DFT results

Q: What does rev-vdW-DF2 give for a 2D form of SnPtS4 (P2/m) (2 layers)?
A: The electron affinity is 5.08 eV.

Task: estimate the PBE0@PBE result for β-Ga2O3(100) surface (6.0 Å film).
Answer: ionization potential 8.79 eV

Q: What does PBE give for InGa3Al2P6 (P1)?
A: The density is 3.593 g/cm³, the mean distance to the nearest neighbour is 2.394 Å, the lattice constant a is 6.830 Å, the lattice constant b is 6.832 Å, the lattice constant c is 6.834 Å and the mean distance from Ga to its 4 nearest neighbours is 2.396 Å.

Q: What does LDA give for a neutral tin self-interstitial (Sn_i) in NbSnS4 (P3m1) (24-atom cell, from the pure elements) (remark: doubtful: it includes the strain energy of another functional's geometry)?
A: The formation energy is -0.11 eV.

Q: What does LDA give for NiMoP2 (P6_3/mmc)?
A: The density of states within about 0.4 eV of the Fermi level is 0.347 states/eV per atom.

Task: estimate the PBE0@PBE result for scheelite-type PbWO4(001) surface (9.0 Å film).
Answer: calculated smallest direct gap 5.259 eV
In experiments on bulk PbWO4 (scheelite, I41/a), the band gap is 3.9 eV.

Q: What does HSE06@PBE give for β-Ge3N4(0001) surface (6.2 Å film)?
A: The calculated smallest direct gap is 2.405 eV.

Task: estimate the PBE+D3(BJ) result for NbSe2 (P6_3/mmc).
Answer: lattice constant a 3.424 Å, lattice constant c 12.17 Å, density 6.742 g/cm³, mean distance to the nearest neighbour 2.593 Å and mean spacing of the layers 6.084 Å
Experiment gives it a = 3.44 Å (2H (C27)) and a density of 6.28 g/cm³.